Computed values

compound  symmetry  method  result
inverse weberite ZnFeF5·2H2O  -  r2SCAN+U  elastic constant (C44) 37.4 GPa; elastic constant (C55) 28.6 GPa; elastic constant (C66) 34.2 GPa
cubic CuFePtRh  F-43m  r2SCAN + spin-orbit coupling  orbital moments (spins along a, Fe) 0.055 μB; orbital moments (spins along a, Rh) 0.005 μB; orbital moments (spins along a, Pt) 0.079 μB
BaIn6Bi4  P-6m2  r2SCAN+rVV10  mean Bader basin volume (Ba) 31.9 Å³; mean Bader basin volume (In) 28.8 Å³; mean Bader basin volume (Bi) 37.5 Å³
tetragonal CoGa2Pd  P4/mmm  r²SCAN  mean Bader basin volume (Co) 12.2 Å³; mean Bader basin volume (Pd) 16.5 Å³; mean Bader basin volume (Ga) 11.9 Å³
orthorhombic AtCrS  Pmmn  r2SCAN+rVV10  electron mass (along b) 0.28 m_e; electron mass (along a) 4.7 m_e; electron mass (along c) 27 m_e
monoclinic K3MnPu2S6  C2/m  r2SCAN+rVV10  volume 25.0 Å³ per atom
monoclinic H2Rb2Se  C2/c  r2SCAN+rVV10 shifted to the HSE06 gap  refractive index at 589 nm (at 31° from c) 1.88; refractive index at 589 nm (along b) 1.93; refractive index at 589 nm (at 52° from a) 1.93
orthorhombic CaCuGe3La  Fmmm  r²SCAN  reflectance (450 nm) 46 %; reflectance (550 nm) 47 %; reflectance (633 nm) 46 %; reflectance (650 nm) 46 %
tetragonal SSn  P4/m  r2SCAN+rVV10  distance to the next valence band 0.42 eV
trigonal HgO6PuSc  P-31c  r²SCAN  nearest neighbours (Pu–O) 2.00 Å; nearest neighbours (Sc–O) 2.11 Å; nearest neighbours (Hg–O) 2.38 Å
Na4GeO4  P-1  HSE  computed band gap 4.66 eV
trigonal BaCaMgO8Si2Sr  P3m1  r²SCAN  hole mass (in the ab plane) 8.8 m_e; hole mass (along c) 2.2 m_e
Cr2Ru5Ir  Amm2  r2SCAN + spin-orbit coupling  magnetic anisotropy constant 2.09 MJ/m³; magnetic anisotropy energy 0.70 meV per magnetic atom; spin magnetisation 0.18 T
monoclinic LiNbO3  C2/c  r²SCAN  mean electron effective mass 4.40 electron masses
orthorhombic BaF4OV  Fdd2  r2SCAN+U  magnetisation 0.12 T
monoclinic MnNbTi3  C2/m  r²SCAN  resistivity times mean free path along worst axis 25.7 ×10⁻¹⁶ Ω m²